wurtzite silver monoiodide by DFT (PBE) -> formation enthalpy -0.41 eV atom⁻¹; vs observed: formation enthalpy = -62 kJ/mol (hexagonal, 298 K)
CSi7 (P3m1) by PET-OMat-S (machine-learned potential) -> formation enthalpy 0.22 eV atom⁻¹
ZnMgO2 (R-3m) by r2SCAN meta-GGA (remark: doubtful: it includes the strain energy of another functional's geometry) -> formation enthalpy -2.29 eV atom⁻¹
CuCsO (Cmcm) by SevenNet-0 (machine-learned potential) -> formation enthalpy -1.00 eV atom⁻¹
cubic perovskite lead hafnium oxide by DFT (PBEsol) -> formation enthalpy -2.63 eV atom⁻¹
WP (P-6m2) by DFT (PBE) -> formation enthalpy -0.39 eV atom⁻¹
W3Hf3Si2C4 (P3m1) by DFT (PBE) (remark: doubtful: it includes the strain energy of another functional's geometry) -> formation enthalpy -0.36 eV atom⁻¹
BST 50/50 (P4mm) by DFT (PBE) (remark: doubtful: it includes the strain energy of another functional's geometry) -> formation enthalpy -3.08 eV atom⁻¹
AlGe2TaO6 (P4/mmm) by DFT (PBE) (remark: doubtful: it includes the strain energy of another functional's geometry) -> formation enthalpy -1.92 eV atom⁻¹
Hf2AlKS5O (Amm2) by DFT (PBE) -> formation enthalpy -1.51 eV atom⁻¹
NiMgTe2 (P-4m2) by r2SCAN meta-GGA (remark: doubtful: it includes the strain energy of another functional's geometry) -> formation enthalpy -0.40 eV atom⁻¹
AlNb6Sb (Pm-3) by DFT (PBEsol) -> formation enthalpy -0.25 eV atom⁻¹
W2ZrTa (P2/m) by r²SCAN+SOC (remark: doubtful: it includes the strain energy of another functional's geometry) -> formation enthalpy 0.15 eV atom⁻¹
HfTiSe4 (P-3m1) by rev-vdW-DF2 -> formation enthalpy -1.23 eV atom⁻¹
Sc4GaN5 (R-3m) by SevenNet-l3i5+D3(BJ) (machine-learned potential) -> formation enthalpy -1.73 eV atom⁻¹
Co6ZrGe3Si3 (P-6m2) by PET-OMat-S (machine-learned potential) -> formation enthalpy -0.43 eV atom⁻¹